First-principles data

Lu-doped polar orthorhombic ZrO$_{2}$ (Pca2₁) with Lu on 6.25% of cation sites and charge-compensating vacancies on 1.56% of O sites, (111) film, biaxial strain ε = +2%, one quasi-random cation arrangement in a Zr$_{30}$Lu$_{2}$O$_{63}$ cell | r2SCAN+rVV10 (remark: not checked against measurements) | lattice constant a 5.314 Å | lattice constant b 5.112 Å | lattice constant c 5.140 Å
CoSi$_{2}$ (Fm$\bar{3}$m), fluorite-type structure, under a constant hydrostatic pressure of 4 GPa | RPBE | lattice constant a 5.346 Å [experiment: CoSi2 (CaF2 type (C1), Fm-3m) at ambient pressure: a = 5.367 Å (X-ray diffraction)]
zinc-blende phase of GaN in which beryllium substitution for 12.5% of the cations is compensated by vacancies on 4.17% of the nitrogen sublattice, zero external stress, random alloy modelled by one Ga$_{42}$Be$_{6}$N$_{46}$ SQS | r2SCAN+rVV10 (remark: not checked against measurements) | lattice constant a 4.449 Å
layered hexagonal Ga$_{0.75}$Sc$_{0.25}$N doped with 8.33 cat% B, held flat, zero external stress, random alloy modelled by one Ga$_{32}$Sc$_{12}$B$_{4}$N$_{48}$ SQS | DFT-PBEsol (remark: not checked against measurements) | lattice constant a 3.336 Å | lattice constant c 4.724 Å
Al$_{0.67}$Sc$_{0.33}$N, layered hexagonal, buckling suppressed by constraint, cation-site dopants Mg (8.33%) and Ti (8.33%), zero external stress, random alloy modelled by one Al$_{24}$Sc$_{16}$Ti$_{4}$Mg$_{4}$N$_{48}$ SQS | DFT-r2SCAN (remark: not checked against measurements) | lattice constant a 3.471 Å | lattice constant c 4.316 Å
rs-AlN with 33.3 cation% Zn and 16.7 cation% V, zero external stress, random alloy modelled by one Al$_{24}$Zn$_{16}$V$_{8}$N$_{48}$ SQS | r2SCAN+rVV10 (remark: not checked against measurements) | lattice constant a 4.158 Å
Nd-doped polar orthorhombic HfO$_{2}$ (Pca2₁) with Nd on 6.25% of cation sites and charge-compensating vacancies on 1.56% of O sites, (111) film, biaxial strain ε = +2%, one quasi-random cation arrangement in a Hf$_{30}$Nd$_{2}$O$_{63}$ cell | DFT (LDA) (remark: not checked against measurements) | lattice constant a 5.245 Å | lattice constant b 5.043 Å | lattice constant c 5.068 Å
Ca/Hf co-substituted wurtzite Al$_{0.67}$Sc$_{0.33}$N with cation-site fractions of 8.33% Ca and 8.33% Hf, zero external stress, random alloy modelled by one Al$_{24}$Sc$_{16}$Hf$_{4}$Ca$_{4}$N$_{48}$ SQS | DFT-r2SCAN (remark: not checked against measurements) | lattice constant a 3.386 Å | lattice constant c 4.996 Å
Ga-doped polar orthorhombic Hf$_{0.75}$Zr$_{0.25}$O$_{2}$ (Pca2₁) with Ga on 6.25% of cation sites and charge-compensating vacancies on 1.56% of O sites, zero external stress, random alloy modelled by one Hf$_{23}$Zr$_{7}$Ga$_{2}$O$_{63}$ SQS | DFT-r2SCAN (remark: not checked against measurements) | lattice constant a 5.257 Å | lattice constant b 5.027 Å | lattice constant c 5.064 Å
wurtzite-structure GaN with an overall cation-site Sc fraction of 25% and the dopants filling adjacent cation layers along c in turn, fully relaxed Ga$_{36}$Sc$_{12}$N$_{48}$ supercell | DFT-r2SCAN | lattice constant a 3.258 Å | lattice constant c 5.277 Å
perovskite cell of 8 BaTiO$_{3}$ units with 6 of its titanium atoms replaced by zirconium, one quasi-random cell, stress-free, space group Cmc21, pseudocubic axes a ≤ b ≤ c | DFT (LDA) (remark: not checked against measurements) | lattice constant a 4.092 Å | lattice constant b 4.092 Å | lattice constant c 4.123 Å | volume per formula unit 69.04 Å³ | mean bond angle at the anions that join octahedra 171.4 degrees | largest deviation of a cell angle from 90° 0.1 degrees
InAs (F-43m) | DFT-r2SCAN | lattice constant a 6.110 Å [experiment: a = 6.04 Å (zincblende, 293 K)]